First-principles data

Task: estimate the r2SCAN meta-GGA result for AlBiO4 (P3121).
Answer: ΔHf -1.63 eV/atom

Q: What does HSE06 hybrid DFT give for Ga3Al2N4As (Cm) (remark: doubtful)?
A: The calculated direct band gap is 0.543 eV.

Q: What does AM05 give for rubidium yttrium chloride (Rb₃YCl₆) (R3̄) (remark: doubtful: it includes the strain energy of another functional's geometry)?
A: The ΔHf is -2.11 eV/atom.

Task: estimate the PET-MAD-S 1.6 (machine-learned potential) result for LiCu2BiS4 (I-42m) (+1.5% biaxial strain in the (001) plane).
Answer: frequency of the lowest Γ-point optical mode (negative values denote imaginary frequencies) 76.04 cm-1

Q: What does MACE-MPA-0 (machine-learned potential) give for SrNiAuZn (R3m) (remark: without LO-TO splitting)?
A: The maximum zone-center phonon frequency (no LO-TO splitting) is 186 cm-1.

Task: estimate the DFT (PBEsol) result for RbMgAgTe2 (I-4m2) (+1% uniaxial strain along [001], other dimensions held) (remark: without LO-TO splitting).
Answer: maximum zone-center phonon frequency (no LO-TO splitting) 253 cm-1

Task: estimate the HSE06 hybrid DFT result for AlIn₃P₂As₂ (P3m1) (ε_[11̄00] = -4.5%, uniaxial).
Answer: avg. transverse strain εT 1.220 %

Task: estimate the r2SCAN meta-GGA result for sodium molybdenum chloride (NaMoCl₆) (R3̄).
Answer: N(E) within ~0.2 eV of EF 0.597 states/eV per atom, spin polarization ratio near the Fermi energy 100 % and maximum local spin moment 0.839 μ_B